Formula  Space group  Functional  Total magnetic moment per atom [μ_B/atom]
MgLiSCl  No. 26  r2SCAN  0.00
ordered Hg₀.₅Cd₁.₅PI  No. 4  r2SCAN  0.00
NiKPo₂  No. 166  r2SCAN  0.00
La2H3  P-3m1  r2SCAN+rVV10  0.17
Li₅SbS₄  No. 36  HSE06  0.00
Bi2TeO6  Cmce  HSE06  0.00
PdBa₂  No. 62  r2SCAN  0.00
ZrRuSi3  I4mm  r2SCAN  0.00
ordered ZnSiAs₁.₅P₀.₅  No. 42  r2SCAN  0.00
TaCoSr₂O₆  No. 225  r2SCAN  0.00
YNbCo2Ge4  Immm  r2SCAN  0.00
PtNi₂Si  No. 140  r2SCAN  0.00
ScZrSi4  Amm2  r2SCAN  0.00
NbKTe₂  No. 194  r2SCAN  0.00
ceria (CeO2)  Fm-3m  r2SCAN+rVV10  0.00
HgBaO₂  No. 166  r2SCAN  0.00
SnHgTl₂Se₄  No. 121  r2SCAN  0.00
Tc2RuSi2  I4/mmm  r2SCAN  0.00
BiRb₂SbTe₄  No. 10  r2SCAN+rVV10  0.00
YThS2  R-3m  r2SCAN  0.00
Re₂TlCsO₈  No. 148  r2SCAN+rVV10  0.00
CsFeP  P4/nmm  PBEsol  0.00
GaScO₃  No. 185  r2SCAN  0.00
Zn₂RbCl₅  No. 157  r2SCAN+rVV10  0.00
Ba2TiPoO6  R-3  r2SCAN  0.00
LaSI  No. 166  HSE06+D3  0.00
In2(TeO3)3  Pnma  r2SCAN  0.00
CuY₂RbS₄  No. 63  HSE06  0.00
NbMn₂Ge  No. 139  r2SCAN  0.00
KNb3Sb5  P6/mmm  r2SCAN  0.00
ZnGaO₅As  No. 15  r2SCAN  0.00
β-TeO₃  -  r2SCAN  0.00